Simulation summary

amorphous 4:2:3 indium-gallium-zinc oxide, 15 O atoms (those within 4 Å of the defect) at an O vacancy holding one H (charge -1; as H on metal; the missing O was bonded to 3 In and 1 Zn; nearest metals In at 2.0 Å, In at 2.0 Å, Zn at 2.3 Å, In at 2.7 Å and Zn at 3.2 Å)
functional: r2SCAN meta-GGA
remark: not checked against measurements; a learned potential made the glass; it may ionize in a larger cell; metals trap two of the electrons, and in HSE06 such forms are almost never as stable as charge +1; without the cell's charged background, about 0.2 eV higher per unit of positive charge
mean O 1s ΔBE (initial state, same atoms, defective minus defect-free): -0.12 eV

reaction Co(CH2CHCH2)(CO)3(g) + 2 SiH2I2(g) → CoSi2(s) + 3/2 C2H2(g) + 3 CO(g) + 3 H2(g) + 2 I2(g)
functional: ωB97M(2) with measured sublimation enthalpies and rev-vdW-DF2's formation energy of the solid
remark: the same calculation in ωB97M-V missed its lab check
ΔH_298K for the reaction: 8.01 eV

rhombohedral perovskite lanthanum aluminium oxide, Mg-on-Al substitution neighboring a vacancy on the O sublattice (Mg_Al–V_O), charge +1, atom: Mg with 5 O at 1.90 to 1.97 Å, part of the defect
functional: r2SCAN ΔSCF
remark: such values missed their lab check, which had only other elements; the frozen core may make Mg's shifts 10 to 20% too large
Mg 2p core-level shift with respect to Mg_Al in the -1 charge state: 0.63 eV
initial-state component of the Mg 2p XPS chemical shift, referenced to magnesium substituting for aluminum in the -1 charge state: 0.66 eV
final-state contribution to the Mg 2p core-level shift relative to Mg on the Al site in charge state -1: -0.03 eV

4H-SiC (space group P6₃mc) with 1.56% of the C atoms replaced by Bi (7.6×10²⁰ cm⁻³), periodic charge-neutral dopants, site bordering 4 Si (h), lattice of the undoped crystal from r2SCAN, site point group 3m
functional: r2SCAN meta-GGA
remark: not checked against measurements; another form is close in energy, and other methods may prefer it
average Bi nearest-neighbor distance: 2.351 angstrom
smallest first-neighbour distance around bismuth: 2.349 angstrom
largest distance from Bi to a nearest neighbor: 2.355 angstrom
off-site displacement of the bismuth atom: 0.01 angstrom
mean bond distance between the atom to be replaced and its first neighbours in the perfect host crystal: 1.886 angstrom
mean lattice strain Δa/a on cell relaxation: 0.633 %

initially bare Si(100), with buckled dimers (p(2×2)), after adsorbing 6.8 I per nm², reaction I(g) → I(surface), 1.18 nm² cell
functional: RPBE//r2SCAN+rVV10
remark: r2SCAN+rVV10 missed its lab check on metals
avg. reaction energy, zero to current coverage: -2.29 eV

CH2C(O)O* dissociation to CHC(O)O* + H* at the (100) surface of iridium
functional: harmonic transition-state theory on optB88-vdW//rev-vdW-DF2
remark: the same calculation in rev-vdW-DF2 missed its lab check on barriers
log10 of the forward rate constant in s⁻¹ at 200 °C: 8.6
log10 of the forward rate constant in s⁻¹ at 300 °C: 9.5
log10 of the forward rate constant in s⁻¹ at 400 °C: 10.1
log10 of the reverse rate coefficient in s⁻¹ per surface site at 300 °C, for unit coverages of the reacting species: 6.3

α-cristobalite SiO2(101) with 4.9 single silanols per nm², reaction O-WF5* + H2 → O-WHF4* + HF (co-reactant's ligand exchange; following O-H* + WF6 → O-WF5* + HF; the grafted W is bonded to one O of the surface), 1.63 nm² cell
functional: transition-state theory on HSE06-D3(BJ)//r2SCAN+rVV10
remark: r2SCAN+rVV10 missed its lab check on barriers
log10 of the number of barrier crossings per second per free site from the gas at 1 Torr, 100 °C: -19.5
log10 of the number of barrier crossings per second per free site from the gas at 1 Torr, 200 °C: -14.6
log10 of the number of barrier crossings per second per free site from the gas at 1 Torr, 300 °C: -11.5
log10 of the number of barrier crossings per second per free site from the gas at 1 Torr, 400 °C: -9.3

reaction H2* → 2 H* on Si-terminated tetragonal WSi2(112) precovered with 14.5 Si per nm², surface cell area 1.24 nm²
functional: harmonic transition-state theory on r2SCAN+rVV10//rev-vdW-DF2
remark: the same calculation in rev-vdW-DF2 missed its lab check on clean surfaces' barriers; the surface itself rearranges; the layer rearranges into a lower form than its reference; the search may have missed a lower arrangement of the layer
log10 of the reactive uptake coefficient per gas-surface collision at T = 300 °C: -3.9

1T-HfS2 in P-3m1, interstitial Pd
functional: r2SCAN+rVV10 with HSE06 band edges
remark: a lower state may be missing; a charge may not be stable
zero-phonon energy for electron capture at a centre of charge +1: 1.11 eV
lattice reorganization energy λ (e⁻ capture, initial q = +1): 0.56 eV
emission linewidth at 300 K for electron capture by the +1 charge state: 0.41 eV

Si-doped GaAlAs2 (P-4m2, 6.25% of Al sites substituted, 6.8×10²⁰ cm⁻³), periodically doped ordered alloy, neutral impurities, r2SCAN cell parameters from before doping, excluding SOC
functional: r2SCAN meta-GGA
remark: not checked against measurements
conduction band energy at the Γ point with respect to the CBM in the pristine host: 0.074 eV
conduction valley shift (E_Γ − E_c)_doped − (E_Γ − E_c)_undoped: -0.030 eV
conduction valley energy at k = 0.94·M (from Γ) relative to the CBM in the undoped host: 0.304 eV
shift on doping of the conduction valley located 0.94 of the way from Γ to M relative to the conduction band minimum: 0.002 eV

Nb(110) slab, initially bare, with N surface coverage of 9.8 atoms per square nanometre, 0.92 nm² surface cell
functional: r2SCAN+rVV10
remark: a rebuilt layer, which a real surface needn't reach
mean Bader charge before modification of surface Nb bonded to 1 N of the added atoms: 0.05 e
post-modification mean Bader charge of surface Nb bound to 1 added N: 0.33 e
starting mean length of the surviving Nb–Nb back bonds at surface Nb to which 1 added N will be bonded: 2.845 angstrom
average length of the unbroken Nb–Nb back bonds after surface modification, for surface Nb atoms with 1 added N attached: 2.931 angstrom

bixbyite In2O3 in Ia-3, P on O's site, charge +2, spin 1/2, about C1 symmetry, nucleus: O with 1 P at 1.61 Å and 2 In at 2.25 to 2.26 Å, 1.61 Å from the atom with the most spin
functional: HSE06 hybrid DFT
remark: this charge is never the stable one
spin-up minus spin-down p occupation in the atom's PAW sphere: 0.086 electrons

coherent Si0.5Ge0.5/Si(001) heterostructure with Si0.5Ge0.5 strained to the substrate, Ge atom (bonded to 2 Si at 2.41 to 2.53 Å and 1 Ge at 2.45 Å; 2.1 Å from the defect's centre; 6.3 Å into the Si0.5Ge0.5 from the interface) at a Ge vacancy (charge 0; 7.8 Å into the Si0.5Ge0.5 from the interface) in a stack
functional: r2SCAN ΔSCF on HSE06 geometries
remark: atoms' shifts narrowly missed their lab check; one small model of the interface
Ge 2p core-level shift relative to the same atom in the defect-free structure: -0.23 eV

ordered AlSb0.125As0.875 in No. 216, N interstitial (N_i), ordered alloy
functional: r2SCAN with HSE06 band edges
remark: a lower state may be missing
zero-phonon line (ZPL) for hole capture at q = -3: 1.04 eV
E_rel (h⁺ capture at q = -3): 0.07 eV
emission FWHM at 300 K for hole capture in charge state -3: 0.14 eV

a-InGaZnO4 (cooling rate 270 K/ps), O atom (bonded to 1 In, 1 Ga and 2 Zn; 3.78 Å from the defect) at an O vacancy (charge +2; the missing O was bonded to 1 In and 2 Ga; nearest metals Ga at 2.0 Å, In at 2.1 Å, In at 2.8 Å, Ga at 3.0 Å and Ga at 3.1 Å)
functional: r2SCAN meta-GGA
remark: such values missed their lab check; a learned potential made the glass
¹⁷O NMR quadrupolar coupling parameter C_Q: -1.08 MHz
asymmetry parameter η of the electric field gradient tensor: 0.73

TiSi2 in Fddd, Ca migration by the vacancy mechanism, on Si's site, paired with a vacancy of Si, axes a < b < c
functional: optB86b-vdW on r2SCAN geometries
remark: not checked against measurements; activation energies built on it missed their lab check
migration energy along [1-10]: 1.70 eV
upper bound on the 3D migration barrier: 1.70 eV
highest saddle-point energy for solute jumps, relative to the most stable solute–vacancy pair: 1.65 eV

W (wolfram) in No. 229, ordered Ga-for-W substitution (1 per 16 W sites), charge-neutral W15Ga cell with Pm-3m symmetry, uniaxial tensile loading along [100], all other stress components relaxed to zero
functional: RPBE
remark: not checked against measurements; earlier instabilities weren't tested
ideal tensile strength (ITS, first local maximum in true stress): 21.9 GPa
engineering tensile strain at peak stress: 12.5 %
Δσ_ideal/σ_ideal(pure host): -20.1 %

hydroxylated (0001) slab of hexagonal La2O3 (OH coverage: 10.0 nm⁻²), Cl atom (in Cl5Si2; bonded to Si; accepting an H bond from O; one of 4 alike) of the adsorbed product of the step O-H* + Si2Cl6 → O-Si(SiCl3)Cl2* + HCl (SiCl3 = trichlorosilyl), surface coverage 0.83 nm⁻²
functional: r2SCAN on r2SCAN+rVV10 geometries
remark: one of several forms of this termination; the surface is metastable, as it has a lower form; the product may have lower forms; a little less sure, as it converged slowly
net Bader charge of the core-ionized chlorine atom, core-hole charge included: 0.00 e
change in adsorbate Bader electron population from the ground state to the core-hole state (overestimates electron transfer): 0.13

Si monovacancy in the vicinity of the Si0.75Ge0.25(110)/SiO2 interface with Si0.75Ge0.25 biaxially strained to the Si lattice parameter, 6.7 Å into Si0.75Ge0.25 from interface 1, site bonded to 2 Ge + 2 Si, E_F at the Si0.75Ge0.25 VBM, against Si
functional: r2SCAN meta-GGA
remark: one site in one model; not checked against measurements
formation energy of the +1 charge state: 3.76 eV
formation energy of the 0 charge state: 3.39 eV
formation energy of the -1 charge state: 3.70 eV
formation energy of the -2 charge state: 4.31 eV
formation energy of the -3 charge state: 5.33 eV

4H-SiC in P63mc, C on Si's site next to Cl on C's site, in its lowest form at each charge
functional: r2SCAN meta-GGA
remark: not checked against measurements
lowest of the three principal elastic dipole components, charge +2, Fermi level pinned to the VBM (positive = lattice dilation): -8.2 eV
intermediate principal value of the elastic dipole tensor (positive = expansive) for charge state +2, Fermi level at the VBM: 1.7 eV
maximum principal elastic dipole, charge +2, E_F − E_VBM = 0 (positive for expansion): 17.3 eV

substitutional tantalum (Ta_Hf) near the interface in an amorphous HfO2-on-SiO2 stack, both layers amorphous, at a depth of 0.1 Å in amorphous HfO2 from interface 2, 7-fold coordinated by O
functional: TASK
remark: one site in one model; a metastable level in HSE06; includes a wider rearrangement of the stack; not converged with the cell's size; the same calculation in HSE06 missed its lab check
defect level (-1/-2) above E_V of a-HfO2: 4.10 eV
defect level (-2/-3) above E_V of a-HfO2: 3.97 eV

C_1 on Hf(0001)
functional: RPBE
remark: the same calculation in r2SCAN+rVV10 missed its lab check on barriers; the adatom is metastable, as it's lower once it enters or rearranges the surface; it may sink or react before it hops; the slab's magnetism may be an artefact
lowest hopping diffusion barrier: 0.995 eV

diffusion of the interstitial B along the Σ5 (310)[001] symmetric tilt grain boundary in L12 Al3Sc
functional: r2SCAN meta-GGA
remark: not checked against measurements
defect formation energy at the boundary minus that of the same defect in bulk Al3Sc: -1.05 eV

gas-phase reaction Mo(cyclo[CH2CHCHCHCHCHCH])(CO)2 + Si(CH3)(OSiH3)3 → Mo(cyclo[CH2CHCHCHCHCHCH])(Si(OSiH3)3)(CH3)(CO)2, second reactant: a molecular model of a methyl; surface modeled: a low-k organosilicate
functional: transition-state theory with Eckart tunneling on PBE0-D3(BJ)//ωB97X-D3(BJ)
remark: not checked against measurements
log10 of the high-pressure-limit rate constant (cm³ molecule⁻¹ s⁻¹) at 100 °C: -20.0
log10 of the high-pressure-limit rate constant (cm³ molecule⁻¹ s⁻¹) at 200 °C: -19.5
log10 of the high-pressure-limit rate constant (cm³ molecule⁻¹ s⁻¹) at 300 °C: -19.1
log10 of the high-pressure-limit rate constant (cm³ molecule⁻¹ s⁻¹) at 400 °C: -18.9